Simulation summary

Formula & System & Theory & Remark & net per-cycle Mo growth at 100 °C [atoms/nm²] \\
\hline
thermal ALD of molybdenum films on Mo(110) by sequential exposures to Mo(N(CH3)2)4 and SiH(CH3)3 & doses: 10 Pa for 2 s then 100 Pa for 10 s, with 5 s purges & a mean-field microkinetic model on RPBE//rev-vdW-DF2 (worse than guessing on published processes) & this model missed its lab check; the model has no sink for the precursor's carbon, so any that stays limits growth; saturation is unsure, as dense layers rebuild the surface; no growth of Mo, with solid Mo2C favoured; that may be false, as this functional puts deposition too far uphill & 0.00 \\